| compound | system | functional | remark | F 1s binding energy (referenced to the vacuum level of the adsorbate-free surface, calibrated to one measured line) [eV] |
|---|---|---|---|---|
| fluorinated (-111) surface of monoclinic HfO2 with 18.3 F atoms per nm² | surface F atom (bonded to 2 Hf; 0.4 Å below the adsorbate-free surface's top heavy atom; one of 2 alike) beside adsorbed atomic O, 0.76 nm⁻² coverage | r2SCAN ΔSCF on r2SCAN+rVV10 geometries | its lab check passed, but had no case like this; the surface is metastable, as it has a lower form; a bond of the surface opens | 692.10 |